Formula  Symmetry  Case  observed  Method  Electron affinity χ [eV]
wurtzite ZnTe  P63mc  (10-10) surface, 3.8 Å film  ZnTe (F-43m): electron affinity = 3.5 eV (approximate value)  HSE06@PBE  3.00